Simulation summary

We ran LDA on Ni3Pb2S2 (nickel lead sulfide) (R-3m, rhombohedral) ((0001) in-plane biaxial strain of +3%) (remark: doubtful) and found that its E_strain is 12.64 meV atom⁻¹.

When Hf2Nb2CN3 (Pm, monoclinic) ((001) in-plane biaxial strain of -0.75%) is calculated with PET-OMat-S (machine-learned potential), the E_strain is 1.862 meV atom⁻¹ and the mean in-plane stress σ∥ (positive = tensile) is -3.366 GPa.

When CrGe2S3 (Immm, orthorhombic) (+2.4% strain along the [001] axis, no transverse cell relaxation) is calculated with SevenNet-l3i5 (machine-learned potential) (remark: doubtful: it relaxed to a cell whose proportions differ from the given one's by over 8%), the E_strain is 2.167 meV atom⁻¹ and the uniaxial tensile stress (negative in compression) is 1.507 GPa.

We ran PBEsol on SnSi2Ge3 (P3m1, trigonal) (-1.5% strain along the [1-100] axis, no transverse cell relaxation) and found that its E_strain is 2.319 meV atom⁻¹ and its uniaxial tensile stress (negative in compression) is -2.010 GPa.

We ran PET-OMat-S (machine-learned potential) on HgZn3S4 (mercury zinc sulfide) (P3m1, trigonal) ((0001) in-plane biaxial strain of +1.5%) and found that its E_strain is 3.456 meV atom⁻¹ and its mean in-plane stress σ∥ (positive = tensile) is 1.674 GPa.

When Ga2Al3P2As3 (R3m, rhombohedral) ([1-100] axis strained uniaxially by +1%) is calculated with MACE-MPA-0+D3(BJ) (machine-learned potential), the E_strain is 0.704 meV atom⁻¹ and the uniaxial tensile stress (negative in compression) is 1.045 GPa.

We ran PBEsol on an atomically thin sheet of TaS2 (tantalum sulfide) (ε_biax = +2% in plane) (remark: doubtful) and found that its E_strain is 9.307 meV atom⁻¹.

We ran SevenNet-l3i5 (machine-learned potential) on SrMg2N2 (strontium magnesium nitride) (P4mm, tetragonal) (-1.5% strain along the [100] axis, no transverse cell relaxation) and found that its E_strain is 1.820 meV atom⁻¹ and its uniaxial tensile stress (negative in compression) is -2.336 GPa.

We ran PBEsol on Cd2SSe (P4/mmm, tetragonal) ([001] axis strained uniaxially by +0.8%) and found that its E_strain is 0.361 meV atom⁻¹ and its uniaxial tensile stress (negative in compression) is 0.859 GPa.

We ran GFN1-xTB (tight binding) on In3Ga5N8 (indium gallium nitride) (Pm, monoclinic) ((001) in-plane biaxial strain of +1%) and found that its E_strain is 1.546 meV atom⁻¹ and its mean in-plane stress σ∥ (positive = tensile) is 1.676 GPa.

We ran CHGNet 0.3.0 (machine-learned potential) on NbWTi2O8 (niobium tungsten titanium oxide) (Immm, orthorhombic) ([100] axis strained uniaxially by +1.5%) and found that its E_strain is 1.167 meV atom⁻¹ and its uniaxial tensile stress (negative in compression) is 2.204 GPa.

When 8H-SiC (P63mc) (-1.5% uniaxial strain along [0001]) is calculated with PET-OMAD-S (machine-learned potential), the E_strain is 3.767 meV atom⁻¹ and the uniaxial tensile stress (negative in compression) is -7.828 GPa.

We ran PBEsol on Al2CS (R3m, rhombohedral) ((0001) in-plane biaxial strain of -3%) and found that its E_strain is 25.95 meV atom⁻¹ and its mean in-plane stress σ∥ (positive = tensile) is -9.417 GPa.

We ran rigid-ion Morse (force field) on BaSrZrSnO6 (F-43m) (+0.8% biaxial strain in the (001) plane) and found that its E_strain is 1.948 meV atom⁻¹ and its mean in-plane stress σ∥ (positive = tensile) is 2.710 GPa.

We ran MACE-MPA-0 (machine-learned potential) on Bi4P2Te5Se (P3m1) (+1% biaxial strain in the (10-10) plane) and found that its E_strain is 0.404 meV atom⁻¹ and its mean in-plane stress σ∥ (positive = tensile) is 0.409 GPa.

We ran PBE on SnGeSiS6 (Cc, monoclinic) (under biaxial strain of -3% in the (001) plane, other dimensions fixed) and found that its E_strain is 7.659 meV atom⁻¹ and its mean in-plane stress σ∥ (positive = tensile) is -1.590 GPa.